Compound; Space group; Case; Method; Remark; Real part of the refractive index at 589 nm (provided the direct gap exceeds the photon energy); Refractive-index anisotropy Δn at 589 nm (when below the direct energy gap)
RbTaO2Cl2; P4/mmm; gap: HSE06, wavelength: 589, thickness: 500; r2SCAN+rVV10 with independent particles and HSE06's gap, at 589 nm; -; 1.96; 0.112
Na3Br3(ClO2)2; C2/m; gap: HSE06, wavelength: 589, thickness: 500; r2SCAN with independent particles and HSE06's gap, at 589 nm; -; 1.96; 0.777
gamma-silicon nitride; -; gap: HSE06, wavelength: 589, thickness: 500; r2SCAN with independent particles and HSE06's gap, at 589 nm; -; 2.19; 0.000
Ba2HfSbO6; R3m; gap: G0W0, wavelength: 589, thickness: 500; r2SCAN with independent particles and G0W0's gap, at 589 nm; -; 2.13; 0.029
thoreaulite (SnTa2O6); -; gap: G0W0, wavelength: 589, thickness: 500; r2SCAN+rVV10 with independent particles and G0W0's gap, at 589 nm; -; 2.31; 0.158
Rb4ZrTe3Se; Pnma; gap: HSE06, wavelength: 589, thickness: 500; r2SCAN with independent particles and HSE06's gap, at 589 nm; -; 2.22; 0.080
TmAg2AsS4; P2; gap: HSE06, wavelength: 589, thickness: 500; PBE with independent particles and HSE06's gap, at 589 nm; 4f levels left out; 3.71; 0.998
Na3TaO4 (sodium orthotantalate); C2/m; gap: HSE06, wavelength: 589, thickness: 500; r2SCAN with independent particles and HSE06's gap, at 589 nm; -; 1.71; 0.016